{"formula": "gaseous Ru(allyl)I(CO)2", "case": "name: (allyl)dicarbonyliodoruthenium", "xc": "binary-encounter-Bethe (BEB) theory on Hartree-Fock orbitals with an ωB97M-V threshold", "remark": "not checked against measurements; Hartree-Fock's electronic state may differ from DFT's", "total electron ionization (EI) cross-section maximum [Å²]": 21.9, "electron energy at the ionization cross section maximum [eV]": 74}
{"formula": "CH3CCHC(CH3)O* dissociation into CH3C(CH)O* and CH3C* on the Al/Co-terminated CoAl(110) surface", "xc": "harmonic transition-state theory on r2SCAN+rVV10//rev-vdW-DF2", "remark": "the same calculation in rev-vdW-DF2 missed its lab check on barriers; the slab's lower magnetic state isn't used", "base-10 logarithm of the forward reaction rate constant in s⁻¹ at 200 °C": 8.7, "base-10 logarithm of the forward reaction rate constant in s⁻¹ at 300 °C": 9.6, "base-10 logarithm of the forward reaction rate constant in s⁻¹ at 400 °C": 10.2, "log10 of the reverse rate coefficient in s⁻¹ per surface site at 300 °C, for unit coverages of the reacting species": 3.1}
{"formula": "SiCl(a) → Cl(a) + Si(a) dissociation step on the Ru(0001) facet", "xc": "optB88-vdW//rev-vdW-DF2", "remark": "the same calculation in rev-vdW-DF2 missed its lab check", "reaction barrier measured from the adsorbed reactant [eV]": 0.47}
{"formula": "near-interface Si dangling-bond defect (three O neighbors) in the polar-face SiO2/4H-SiC stack after substitution of B for the undercoordinated atom", "case": "depth 4.6 Å in a-SiO2 from interface 1, on Si-face 4H-SiC (0001)", "xc": "DFT (r2SCAN)", "remark": "one site in one model; not checked against measurements", "passivation reaction energy (negative if exothermic) exchanging atoms with α-rhombohedral B and Si (Fermi level at mid-gap of 4H-SiC) [eV]": -1.09}
{"formula": "amorphous InGaZnO4 quenched at 3 K/ps", "case": "O atom (bonded to 1 Ga and 2 Zn; 2.45 Å from the defect) at an O vacancy holding one H (charge -1; as H on metal; the missing O was bonded to 1 Ga and 3 Zn; nearest metals Zn at 2.0 Å, Ga at 2.0 Å, In at 2.1 Å, Zn at 2.8 Å and Ga at 2.9 Å)", "xc": "DFT (r2SCAN)", "remark": "such values missed their lab check; a learned potential made the glass; metals trap two of the electrons, and in HSE06 such forms are almost never as stable as charge +1", "¹⁷O quadrupole coupling constant (C_Q) [MHz]": 4.71, "asymmetry parameter η of the electric field gradient tensor": 0.43}
{"formula": "sapphire (Al2O3)", "case": "Ag in an interstitial position (Ag_{i}), in the lowest-energy configuration along its migration path", "xc": "hybrid DFT (HSE06)", "remark": "a rival form or path lies close; the supercell may bias an open shell's anisotropy; not checked against measurements", "algebraically smallest eigenvalue of Pij, the elastic dipole tensor, in the +2 charge state with EF at the valence-band edge (positive if the crystal expands) [eV]": 19.5, "second-largest principal value of the elastic dipole tensor Pij at q = +2 with the Fermi level at the valence band edge (positive sign for expansion) [eV]": 27.5, "P1 in the +2 charge state for EF = Ev (elastic dipole principal values ordered P1 ≥ P2 ≥ P3, positive for dilatation of the crystal) [eV]": 55.0}
{"formula": "α-cristobalite SiO2(101) with 4.9 single silanols per nm²", "case": "O atom (in C4H12NO3Si; bonded to 2 O) of the adsorbed product of the step O-SiMe2(NMe2)* + O3 → O-SiMe2(NMeCH2-OOOH)* (earlier: SiMe2(NMe2)2 binds at O-H and loses NMe2 as HNMe2), coverage 0.61 per nm²", "xc": "r2SCAN ΔSCF on r2SCAN+rVV10 geometries", "remark": "its lab check passed, but had no case like this; the product may have lower forms; less sure, as electrons probably drifted into a level that the hole pulls down", "O 1s core-level binding energy (CLBE, from the surface's pre-adsorption vacuum level, aligned to one measured peak) [eV]": 540.82, "XPS chemical shift of O 1s from the substrate component [eV]": 2.85, "final-state term of ΔEB(O 1s) relative to the substrate peak [eV]": -0.49}
{"formula": "CHCHCHCO(ads) → CHCHCHC(ads) + O(ads) on the Cu(111) surface", "xc": "RPBE//rev-vdW-DF2", "remark": "not checked against measurements", "reaction energy E_rxn, non-interacting separate adsorbates [eV]": 0.77}
{"formula": "pristine (110) facet of Mo", "case": "ordered monolayer of the phosphonic acid C12H11O3P (R-PO(OH)2 → RPO3H* + ½ H2, R = biphenyl-4-yl)", "xc": "rev-vdW-DF2", "remark": "not checked against measurements; a small difference, which magnifies errors", "reaction energy per additional molecule as coverage goes from 3.58 to 4.09 nm⁻² (negative if favourable) [eV]": -3.5, "reaction energy per additional molecule as coverage goes from 4.09 to 4.77 nm⁻² (negative if favourable) [eV]": -5.1}
{"formula": "clean GaP(001)-2×4 with mixed dimers", "case": "reaction As4(g) → As4* (adsorption of a growth species), 2.36 nm² cell", "xc": "r2SCAN+rVV10", "remark": "its k-points omit Γ, so the gap may be too wide", "highest occupied level of the slab (before adsorption, relative to vacuum) [eV]": -4.89, "lowest unoccupied level of the slab (before adsorption, relative to vacuum) [eV]": -3.42, "highest occupied level of the slab (with the molecule adsorbed, relative to vacuum) [eV]": -4.79, "lowest unoccupied level of the slab (with the molecule adsorbed, relative to vacuum) [eV]": -3.50}
{"formula": "In2O3 in the amorphous state", "case": "O atom (bonded to 3 In; 2.71 Å from the defect) at an O vacancy holding two H (charge 0; as two H on metals; the missing O was bonded to 4 In; nearest metals In at 1.8 Å, In at 2.4 Å, In at 2.5 Å, In at 3.1 Å and In at 3.7 Å)", "xc": "DFT (r2SCAN)", "remark": "such values missed their lab check; a learned potential made the glass", "¹⁷O quadrupole coupling constant (C_Q) [MHz]": 4.90, "asymmetry parameter η of the electric field gradient tensor": 0.32}
{"formula": "amorphous HfO2 with 6.7 OH/nm²", "case": "reaction O-[C3H9Si]* + HfCl4 → O-HfCl3* + [C3H9Si]Cl at a full inhibitor layer of (dimethylamino)trimethylsilane (bound by SiMe3(NMe2) + H* → SiC3H9* + C2H7N; 2.5 per nm²), 1.19 nm² periodic slab model", "xc": "ωB97M-V//r2SCAN+rVV10", "remark": "not checked against measurements; one patch of a glass that a learned potential made", "ΔETS (vs. separated reactants) [eV]": -0.45, "barrier height measured from the adsorbed state [eV]": 1.12, "energy of the adsorbed products relative to the separated reactants [eV]": -1.58, "overall reaction energy, separated reactants to separated products [eV]": -1.10}
{"formula": "interstitial oxygen in amorphous indium gallium zinc oxide (In:Ga:Zn = 3:1:2)", "case": "at a site where it rests at charge 0 as a peroxide ion, with O bonded to In at 2.12 Å, In at 2.20 Å, and O bonded to Zn at 2.03 Å, In at 2.19 Å, In at 2.27 Å, Fermi level at the conduction band minimum, against ½O2", "xc": "hybrid DFT (HSE06)", "remark": "a learned potential made the glass; not checked against measurements, and a related check on crystals missed; a single hole may be bound too weakly; one site in one model", "E_f (q = -1) [eV]": 0.41}
{"formula": "CH2C(ads) → CH2(ads) + C(ads) on Al-terminated Al3Ta(110)", "xc": "RPBE//rev-vdW-DF2", "remark": "not checked against measurements", "reaction energy E_rxn, non-interacting separate adsorbates [eV]": 0.88}
{"formula": "the reactant complex of the gas-phase abstraction Pt(MeCp)(CH3)3 + Cl → Pt(MeCp)(CH2)(CH3)2 + HCl", "case": "doublet", "xc": "ωB97X-D3(BJ)", "C-H internuclear distance for the bond broken in going from reactants to products [Å]": 1.10, "Mayer bond index of the C-H bond that the reaction cleaves": 0.95, "Cl-H bond distance (bond that forms during the reaction) [Å]": 2.91, "Mayer bond order of the new Cl–H bond made by the reaction": 0.00}
{"formula": "cyclic adsorbate cyclo[C(CH2)CHCHCHCH] on a Pt(111) slab", "xc": "detailed balance with unit sticking on rev-vdW-DF2", "remark": "this method missed its lab check on binding energies", "log10 of the rate constant for desorption in s⁻¹ at 200 °C": -16.3, "log10 of the rate constant for desorption in s⁻¹ at 300 °C": -10.2, "log10 of the rate constant for desorption in s⁻¹ at 400 °C": -5.9}